TaH3Cp adsorbed on Si-terminated TaSi2(10-12)
functional: rev-vdW-DF2
remark: the surface itself rearranges
longest Ta-H bond length in the adsorbate: 2.02 Å